First-principles data

When the reaction O-H* + RuCpEt(CO)2 → O-RuEt(CO)2* + CpH (RuCpEt(CO)2 = dicarbonyl(cyclopentadienyl)(ethyl)ruthenium) at a full inhibitor layer of acetic acid (bound by AcOH + OH* → C2H3O2* + H2O; 0.7 per nm²) on methylated amorphous SiO2 with 2.8 Si-CH3/nm² and 1.4 OH/nm² (model of SiOCH) (1.45 nm² of surface per supercell) is calculated with optB88-vdW//r2SCAN+rVV10 (remark: not checked against measurements; one patch of a glass that a learned potential made; the slab may have a lower form), the energy of the transition state with respect to the separated reactants is 0.88 eV, the activation barrier from the adsorbed state is 1.63 eV, the ΔE‡ shift of the TS level by the inhibitor (inhibited − uninhibited, best site on each) is 0.62 eV, the final-state energy with products adsorbed, relative to reactants at infinite separation is 0.57 eV and the ΔE, separated reactants → separated products is 1.68 eV.
We ran LAK on r2SCAN geometries on an O atom (bonded to 2 Ga and 1 Zn; 3.10 Å from the defect) at interstitial H (charge -1; as a hydroxyl; nearest metals Ga at 2.4 Å, Zn at 2.6 Å, In at 2.6 Å, Ga at 3.0 Å and Ga at 3.1 Å) in InGaZnO4 (amorphous, low density, 4.75 g/cm³) (remark: such values missed their lab check; a learned potential made the glass; metals trap two of the electrons, and in HSE06 such forms are almost never as stable as charge +1; includes a lasting rearrangement of the glass; the sign means little, as η is near 1) and found that its NQCC C_Q for ¹⁷O is -4.77 MHz.
We ran ωB97M-V//r2SCAN+rVV10 with a CCSD(T) cluster correction on the reaction Si-H* + AlEt3 → Si-AlEt2* + C2H6 (ligand exchange on a hydrogen-ended surface) on Si(100)-(2×1):H, one H per surface dimer atom (slab model with a 1.18 nm² lateral cell) (remark: not checked against measurements) and found that its activation energy from the adsorbed state is 1.08 eV, its E_TS − E(separated reactants) is 0.30 eV, its backward barrier from the adsorbed products is 1.55 eV and its effective energy barrier including the desorption step (largest climb from any state to any later state) is 1.08 eV.
We ran r2SCAN+rVV10 on a P4mm KNbO3(001) slab between two SrO-terminated SrIrO3(001) electrodes held at the same potential (17 cation planes thick, ending in NbO2, cubic perovskite SrIrO3 strained to fit the film, abrupt single-domain model, planes counted from the interface that the polarization points away from) (remark: not checked against measurements) and found that its LDOS at E_F (cation plane 7) is 0.020 per eV per cation, its LDOS at E_F (cation plane 8) is 0.00072 per eV per cation, its LDOS at E_F (cation plane 9) is 0.080 per eV per cation, its LDOS at E_F (cation plane 10) is 0.0022 per eV per cation, its LDOS at E_F (cation plane 11) is 0.22 per eV per cation and its LDOS at E_F (cation plane 12) is 0.0046 per eV per cation.
We ran PBE0-D3(BJ)//ωB97X-D3(BJ) on the gas-phase dissociative electron attachment e⁻ + AlH3(NEtMe2) → AlH3⁻ + NEtMe2 (remark: not checked against measurements) and found that its thermodynamic threshold energy at 0 K is 0.86 eV.
When CH2CCHCCH on the mixed aluminum/iridium-terminated IrAl (110) surface is calculated with RPBE//rev-vdW-DF2 (remark: the same calculation in rev-vdW-DF2 missed its lab check), the adsorption energy E_ads (negative = bound) is -2.23 eV and the E_form using CH4 gas and H2 gas as references is 7.42 eV.
We ran DFT-PBEsol on the band of the antisymmetric C-H stretch of CH3 bonded to N (the lower in wavenumber of 2 such; 3 modes per cell) at the reacting site after the step N-H* + Hf(NMe2)4 → N-Hf(NMe2)3* + HNMe2 on β-Si3N4(0001) with 6.0 NH2/nm² and 6.0 NH/nm² (computational cell 1.5 nm² in area) (remark: not checked against measurements; the product may have lower forms) and found that its integrated IR absorption intensity per cell, polarised along the surface normal is 120 km/mol.
We ran rev-vdW-DF2 on the reaction 2 Ni(CH2CHCH2)Cp(g) + 1/2 Si2Cl6(g) + 7/2 H2(g) → Ni2Si(s) + 2 CpH(g) + 2 CH3CHCH2(g) + 3 HCl(g) (remark: this method missed its lab check, putting depositions too far uphill) and found that its reaction energy without zero-point or thermal corrections is -1.41 eV, its ΔG_rxn (200 °C, each gas at 1 bar) is -2.23 eV, its ΔG_rxn (300 °C, each gas at 1 bar) is -2.46 eV and its ΔG_rxn (400 °C, each gas at 1 bar) is -2.68 eV.